Simulation summary

dissociation of adsorbed SiI$_2$OCH(CH$_3$)$_2$ into adsorbed CH$_3$CH(CH$_3$)O and SiI$_2$ on Si/Ti-terminated C54-TiSi$_2$(131) (axis setting a < b < c) by optB88-vdW//rev-vdW-DF2 (remark: the same calculation in rev-vdW-DF2 missed its lab check; further bonds break past the saddle) → barrier height from the adsorbed reactant to the transition state 0.50 eV
SiH$_3$N(CH$_3$)$_2$* → N(CH$_3$)$_2$* + SiH$_3$* on tetragonal MoSi$_2$(112) (Si-terminated) with 19.4 Mo/nm² preadsorbed, supercell area of 1.24 nm² by r²SCAN+rVV10//rev-vdW-DF2 (remark: the same calculation in rev-vdW-DF2 missed its lab check on clean surfaces' barriers; the surface itself rearranges; the layer rearranges into a lower form than its reference; an adsorbed state may be short-lived; it may split as it lands; the barrier may be too high, as the path starts above the reactants' lowest state; the layer rearranges into a higher form than its reference, and a lower one may exist) → barrier height from the adsorbed reactant to the transition state 1.36 eV
the reaction cyclo[C(CHC)CHCHCHCH]* → cyclo[C(CHC)CCHCHCH]* + H* on Al-terminated Ni2Al3(10-11) by RPBE//rev-vdW-DF2 → barrier height from the adsorbed reactant to the transition state 1.34 eV
CH$_3$CH(CH$_3$)OH* → CH$_3$CH(CH$_2$)OH* + H* on Mo(110) precovered with 2.9 (CH$_3$)$_3$CN/nm², supercell area of 1.75 nm² by r²SCAN+rVV10//rev-vdW-DF2 (remark: the same calculation in rev-vdW-DF2 missed its lab check on clean surfaces' barriers) → barrier height from the adsorbed reactant to the transition state 0.79 eV, E$_{TS}$ relative to the gas-phase reactant 0.20 eV
the reaction Ru(cod)(CO)3* → Ru(cod)(CO)2* + CO* on Ru(0001) precovered with 7.5 NH per nm², 1.59 nm² cell, cod: 1,5-cyclooctadiene by RPBE//rev-vdW-DF2 (remark: it may split as it lands; the layer has a lower arrangement that the search missed; the reactant is unbound in this method, so this means little) → barrier height from the adsorbed reactant to the transition state 0.01 eV
reaction Al(C$_2$H$_5$)$_3$* → Al(C$_2$H$_5$)$_2$* + C$_2$H$_5$* on the Al/Sc termination of Al$_3$Sc(111) precovered by C$_2$H$_5$ at 5.2 per nm², supercell area of 1.16 nm² by optB88-vdW//rev-vdW-DF2 (remark: the same calculation in rev-vdW-DF2 missed its lab check on clean surfaces' barriers; the layer rearranges into a higher form than its reference, and a lower one may exist) → barrier height from the adsorbed reactant to the transition state 2.06 eV, E$_{TS}$ relative to the gas-phase reactant 1.16 eV
loss of one F atom from adsorbed SiF₂I₂ to the surface, forming SiFI₂* and F*, on Si-terminated Mo₅Si₃(110) by r²SCAN+rVV10//rev-vdW-DF2 (remark: the same calculation in rev-vdW-DF2 missed its lab check; the path may rise further; only an estimate, as no saddle converged) → barrier height from the adsorbed reactant to the transition state 0.17 eV, E$_{TS}$ relative to the gas-phase reactant -0.42 eV
Cl transfer from adsorbed Al(CH$_3$CH(CH$_2$)CH$_3$)2Cl to the Al-terminated NiAl(100) surface to leave adsorbed Al(CH$_3$CH(CH$_2$)CH$_3$)2 by rev-vdW-DF2 (remark: this method missed its lab check) → barrier height from the adsorbed reactant to the transition state 0.23 eV, E$_{TS}$ relative to the gas-phase reactant -2.03 eV
CH$_3$CH$_2$OH* → CH$_3$CH$_2$O* + H* on Rh(111) already carrying 9.9 × 10¹⁴ F adatoms/cm², supercell area of 1.01 nm² by rev-vdW-DF2 (remark: this method missed its lab check on clean surfaces' barriers; the barrier may be too high, as the path starts above the reactants' lowest state) → barrier height from the adsorbed reactant to the transition state 2.09 eV, transition-state energy relative to the separately adsorbed products 1.29 eV, E$_{TS}$ relative to the gas-phase reactant 0.41 eV, difference in gas-referenced transition-state energy between the covered and clean surfaces (covered − clean) 0.36 eV
reaction Ru(chd)(CO)3* → Ru(CO)3* + chd* on Al/Ru-terminated RuAl(110), chd: 1,3-cyclohexadiene by rev-vdW-DF2 (remark: this method missed its lab check; a lower path, on which other bonds change too, may exist; the barrier may be far too high, as the path may not begin at the reactant's lowest pose; DFT didn't follow the whole path) → barrier height from the adsorbed reactant to the transition state 1.76 eV, E$_{TS}$ relative to the gas-phase reactant -2.02 eV
surface reaction SiFI_ads → SiI_ads + F_ads on CoSi$_2$(110), Co/Si termination by r²SCAN+rVV10//rev-vdW-DF2 (remark: the same calculation in rev-vdW-DF2 missed its lab check) → barrier height from the adsorbed reactant to the transition state 0.90 eV
SiI$_2$OCH$_3$* → CH$_3$O* + SiI$_2$* on HfSi(210) (Si-term., b < c < a) by rev-vdW-DF2 (remark: this method missed its lab check) → barrier height from the adsorbed reactant to the transition state 0.63 eV
reaction Cu(hfac)(vtms)* → Cu(CF3C(O)CC(CF3)O)(vtms)* + H* on Al/Cu-terminated θ-CuAl2(101), hfac: hexafluoroacetylacetonate, vtms: vinyltrimethylsilane, SiC5H12 by optB88-vdW//rev-vdW-DF2 (remark: the same calculation in rev-vdW-DF2 missed its lab check; a much lower path may exist) → barrier height from the adsorbed reactant to the transition state 1.84 eV, E$_{TS}$ relative to the gas-phase reactant -0.64 eV
dissociation of Mo(HI)(NH)I* into Mo(NH)I* and HI* on Mo/N-terminated β-Mo$_2$N(001) by rev-vdW-DF2 (remark: this method missed its lab check; the program warned about an electronic state) → barrier height from the adsorbed reactant to the transition state 0.05 eV
the reaction Ir(MeCp)(chd)* → Ir(MeCp)* + chd* on Ir(111) precovered with 3.7 NH per nm², 1.61 nm² cell, chd: 1,3-cyclohexadiene by r²SCAN+rVV10//rev-vdW-DF2 (remark: the same calculation in rev-vdW-DF2 missed its lab check on clean surfaces' barriers; the layer has a lower arrangement that the search missed; the search may have missed a lower arrangement of the layer; the path may rise further; only an estimate, as no saddle converged) → barrier height from the adsorbed reactant to the transition state 1.02 eV, E$_{TS}$ relative to the gas-phase reactant -0.16 eV
the reaction Si(CH3)(CHCH2)* → SiCHCH2* + CH3* on Al/Cu-terminated η2-CuAl(001) (axes b < c < a) by r²SCAN+rVV10//rev-vdW-DF2 (remark: the same calculation in rev-vdW-DF2 missed its lab check) → barrier height from the adsorbed reactant to the transition state 0.97 eV